Computed values

r2SCAN meta-GGA run on La3ONSe2 (space group C2/m) finished: highest polar longitudinal frequency = 583 cm-1
r²SCAN and r²SCAN+rVV10 run on ordered Mg0.25Zn0.75Te (space group I-42m) finished: highest polar longitudinal frequency = 277 cm-1
r2SCAN meta-GGA run on ordered GaSb0.5P0.5 (space group I-42d) finished: highest polar longitudinal frequency = 368 cm-1
r²SCAN and r²SCAN+rVV10 run on Zn3In2Se6 (space group R3) finished: highest polar longitudinal frequency = 251 cm-1